Calculated properties

Cd<sub>4</sub>BeS<sub>2</sub>Te<sub>3</sub> (No. 160) / GGA-PBEsol / arithmetic mean of the Voigt and Reuss shear moduli 16.78 GPa / E<sub>VRH</sub> 45.25 GPa / C11 73.10 GPa / C12 35.46 GPa / C13 35.07 GPa / C33 94.12 GPa
SnGeSi<sub>4</sub> (No. 44) / GGA-PBEsol / arithmetic mean of the Voigt and Reuss shear moduli 49.95 GPa / E<sub>VRH</sub> 123.3 GPa / ν (Hill average) 0.235 / estimated Vickers hardness (empirical correlation) 7.542 GPa / longitudinal wave velocity of the polycrystalline aggregate 6.222 km/s